Calculated properties

methyl-functionalized amorphous SiO₂ (model of SiOCH) with 2.8 Si-CH₃/nm² and 1.4 OH/nm², reaction C6H15OSi* + H* → C6H16OSi at a full inhibitor layer of (tert-butyl)(dimethylamino)dimethylsilane (bound by SiMe2(tBu)(NMe2) + H* → SiC6H15* + C2H7N; 0.7 per nm²), surface cell area 1.45 nm² by rev-vdW-DF2//r2SCAN+rVV10 (remark: r2SCAN+rVV10 missed its lab check on layers' densities and losses; from a constrained structure, not a true saddle; one patch of a glass that a learned potential made; the products lie above the transition state; the saddle may be that of another motion; the slab may have a lower form) -> kinetic barrier 5.31 eV
Si(110) with a single hydrogen atom chemisorbed on each first-layer silicon atom, etch step (*Si)(*SiH)SiF2 + HF(g) → (*SiH)SiF3 + *SiH (HF breaking the Si-Si back bond; once the site has reacted with 1 HF), cell area 1.25 nm² by RPBE//r2SCAN+rVV10 (remark: r2SCAN+rVV10 missed its lab check on barriers; a higher saddle may lie on the way) -> forward barrier from the adsorbed state 1.38 eV, transition-state energy minus the sum of the isolated reactant energies 1.31 eV, ΔE‡_rev 3.16 eV